- RbB2VO6 [Pmn21]: PBE+U calculated gap between occupied and unoccupied bands at the sampled k-points (may overestimate the band gap, reported as 0 below 0.1 eV) 2.54 eV
- rhombohedral AlZn₃Ni₄Y₁₆ [R3m, rhombohedral]: PBE calculated gap between occupied and unoccupied bands at the sampled k-points (may overestimate the band gap, reported as 0 below 0.1 eV) 0.00 eV
- orthorhombic PdCoY₂Si₂ [Pmmn, orthorhombic]: PBE calculated gap between occupied and unoccupied bands at the sampled k-points (may overestimate the band gap, reported as 0 below 0.1 eV) 0.00 eV
- monoclinic Fe₂Sr₃Ge₄O₁₄ [C2, monoclinic]: r2SCAN calculated gap between occupied and unoccupied bands at the sampled k-points (may overestimate the band gap, reported as 0 below 0.1 eV) 1.47 eV